Formula & Space group & Case & Method & Remark & Formation energy per atom [eV atom⁻¹] & measured \\
\hline
orthorhombic SnSi$_2$Ge$_3$ & Imm2, orthorhombic & - & PET-MAD-S 1.6 (machine-learned potential) & - & 0.0 & - \\
hexagonal PbSiC$_2$ & P6$_3$mc, hexagonal & - & GGA-PBE & - & 0.8 & - \\
orthorhombic MnWSi$_2$ & Amm2, orthorhombic & - & RPBE & doubtful: it includes the strain energy of another functional's geometry & 0.0 & - \\
trigonal Cd4TeSSe2 & P3m1 & (1,1) superlattice & r²SCAN & - & -0.7 & - \\
trigonal Ta$_2$SnSiC$_4$ & P3m1, trigonal & (1+1) SL & PET-MAD-S 1.6 (machine-learned potential) & - & 0.2 & - \\
orthorhombic In$_3$Ga$_3$P$_2$As$_2$Sb$_2$ & Pmn2$_1$, orthorhombic & (2+2) SL & GGA-PBEsol & - & -0.2 & - \\
rock-salt magnesium telluride & - & - & SevenNet-l3i5 (machine-learned potential) & - & -0.8 & MgTe (phase not stated): formation enthalpy -50 kcal/mol, or -1.08 eV/atom (298 K) \\
rhombohedral CoPt$_2$Ni$_2$ & R3m, rhombohedral & - & r²SCAN & doubtful: it includes the strain energy of another functional's geometry & 0.0 & - \\
hexagonal TaPbS$_2$ & P6$_3$/mmc, hexagonal & - & BLYP & doubtful: it includes the strain energy of another functional's geometry & -0.8 & - \\
orthorhombic Ga$_6$As$_4$BiSb & Pmn2$_1$, orthorhombic & (2+2) SL & r2SCAN+D3(BJ) & doubtful: it includes the strain energy of another functional's geometry & -0.3 & - \\
tetragonal LiBiS$_2$ & P4/mmm, tetragonal & - & vdW-DF-C09 & - & -0.9 & - \\
antiperovskite CdCNi3 & Pm-3m & - & MACE-MPA-0 (machine-learned potential) & - & 0.0 & - \\